Simulation summary

the reaction CH3C* + O* → CH2C* + OH* on Rh(100) was studied in harmonic transition-state theory on RPBE//rev-vdW-DF2, where its common logarithm of the rate constant of the forward reaction in s⁻¹ per site, at 200 °C and unit coverages equals -1.7, its common logarithm of the rate constant of the forward reaction in s⁻¹ per site, at 300 °C and unit coverages equals 0.6, its common logarithm of the rate constant of the forward reaction in s⁻¹ per site, at 400 °C and unit coverages equals 2.3 and its log10 k_b (s⁻¹ per site, unit coverages) at 300 °C equals 2.7.
Within harmonic transition-state theory on r2SCAN+rVV10//rev-vdW-DF2, the reaction Ru(acac)2(CO)2* + O* → Ru(acac)2(CO)* + CO2* on Ru(0001) precovered with 7.5 O per nm² (1.59 nm² cell, acac: acetylacetonate) (remark: the same calculation in rev-vdW-DF2 missed its lab check on clean surfaces' barriers; only an estimate, as no saddle converged; may be too fast, as any rise to the separated fragments isn't counted) is found to have a common logarithm of the rate constant of the forward reaction in s⁻¹ per site, at 200 °C and unit coverages of -7.8, a common logarithm of the rate constant of the forward reaction in s⁻¹ per site, at 300 °C and unit coverages of -4.2 and a common logarithm of the rate constant of the forward reaction in s⁻¹ per site, at 400 °C and unit coverages of -1.6.
Within harmonic transition-state theory on optB88-vdW//rev-vdW-DF2, Ir(100): cyclo[CCCH2CH2CCCHCH]* → cyclo[CCCH2CHCCCHCH]* + H* (remark: the same calculation in rev-vdW-DF2 missed its lab check on barriers) is found to have a log₁₀ of the forward rate constant k_f (s⁻¹) at 200 °C of 3.7, a log₁₀ of the forward rate constant k_f (s⁻¹) at 300 °C of 5.3, a log₁₀ of the forward rate constant k_f (s⁻¹) at 400 °C of 6.4 and a log10 k_b (s⁻¹ per site, unit coverages) at 300 °C of 4.3.
Within harmonic transition-state theory on r2SCAN+rVV10//rev-vdW-DF2, the dissociation of adsorbed MoO2I2 into adsorbed MoOI2 and O on Zn-precovered Mo(110) (14.3 Zn atoms per nm²) (1.12 nm² cell) (remark: the same calculation in rev-vdW-DF2 missed its lab check on clean surfaces' barriers; an adsorbed state may be short-lived; it may split as it lands; DFT didn't follow the whole path; may be too fast, as any rise to the separated fragments isn't counted) is found to have a log₁₀ of the forward rate constant k_f (s⁻¹) at 200 °C of -0.3, a log₁₀ of the forward rate constant k_f (s⁻¹) at 300 °C of 1.9 and a log₁₀ of the forward rate constant k_f (s⁻¹) at 400 °C of 3.5.
dissociation of adsorbed CH2C(O)CHCC into CH2CCHCC* and O* on Al-terminated NiAl(100) was studied in harmonic transition-state theory on RPBE//rev-vdW-DF2 (remark: no saddle was found on the path), where its log₁₀ of the forward rate constant k_f (s⁻¹) at 200 °C equals 6.2, its log₁₀ of the forward rate constant k_f (s⁻¹) at 300 °C equals 7.5, its log₁₀ of the forward rate constant k_f (s⁻¹) at 400 °C equals 8.5 and its log10 k_b (s⁻¹ per site, unit coverages) at 300 °C equals 4.6.